First-principles data

Al2O3(0001) (α phase, bare surface), reaction Al* + CH3COOH(g) → Al(CH3COO)* + H* (on O) at a top Al atom (originally bonded to 3 O), 1.37 nm² cell by RPBE//r²SCAN+rVV10 (remark: not checked against measurements) => ΔE_rxn for the ligand-uptake step -1.80 eV
MnCl2(10-14), reaction Mn* + Cl* + HBr(g) → MnBr* + HCl(g) at a top Mn atom (originally bonded to 5 Cl), 1.58 nm² cell by RPBE//r²SCAN+rVV10 (remark: not checked against measurements) => ΔE_rxn for the ligand-uptake step -0.06 eV